According to r2SCAN meta-GGA, interstitial H at the (211) twin boundary in θ-CuAl2 (most stable interstitial site, one solute atom per 0.74 nm²) (remark: not checked against measurements) has a segregation energy, E_seg, with the solute at an interstitial site in bulk CuAl2 as reference (negative for attraction) of -0.12 eV.